KAgSe (potassium silver selenide) (#129), neutral Ag vacancy defect, relative to the pure elements, supercell of 24 atoms by LDA → E_form 0.5 eV
Sn₃GeSSe₇ (#156), neutral S-on-Sn antisite (site 3 of 3), relative to the pure elements, supercell of 48 atoms by LDA → E_form 1.6 eV
NiAu₂Zn intermetallic (#123), neutral Au-on-Ni antisite, relative to the pure elements, supercell of 32 atoms by PBEsol → E_form 0.0 eV
Ti₂MoCo₆Ni₃ intermetallic (#160), neutral Mo-on-Co antisite (next to 6 Co, 1 Mo, 2 Ni and 3 Ti), relative to the pure elements, supercell of 36 atoms by PBEsol → E_form 1.5 eV
IrPd₃ intermetallic (#139), neutral Pd vacancy defect (site 1 of 2), Ir-rich limit, 32-atom supercell by PET-OMAD-S (machine-learned potential) → E_form 1.7 eV
InGa₃PAs₃ (#160), neutral P-on-Ga antisite (site 2 of 3), relative to the pure elements, supercell of 32 atoms by r2SCAN+rVV10 → E_form 2.7 eV
FrInO2 (I-42d), neutral In vacancy, 32-atom cell, from the pure elements by HSE06 (remark: doubtful: it includes the strain energy of another functional's geometry) → E_form 8.4 eV
Na₄MoN₂O₂ (#2), neutral Mo vacancy defect, relative to the pure elements, supercell of 36 atoms by r2SCAN → E_form 6.3 eV
Rb₂O (rubidium oxide) (#166), neutral H interstitial, Rb-rich limit, 24-atom supercell by r2SCAN (remark: doubtful: it includes the strain energy of another functional's geometry) → E_form -1.2 eV
Zr₂Ti₂VN₅ (zirconium titanium vanadium nitride) (#166), neutral Ti vacancy defect, relative to the pure elements, supercell of 40 atoms by LDA (remark: doubtful: it includes the strain energy of another functional's geometry) → E_form 4.2 eV
Cs₂NaWF₆ (cesium sodium tungsten fluoride) (#225), neutral Na interstitial, relative to the pure elements, supercell of 30 atoms by r2SCAN-L (remark: doubtful: it includes the strain energy of another functional's geometry) → E_form 1.4 eV
In7P3As3Sb (Imm2), neutral In vacancy (site 5 of 7), 28-atom cell, from the pure elements by r2SCAN → E_form 4.4 eV